{"compound": "monoclinic Al3PAs2", "space_group": "C2/m", "method": "r2SCAN+D3(BJ)", "calculated band gap [eV]": 0.00}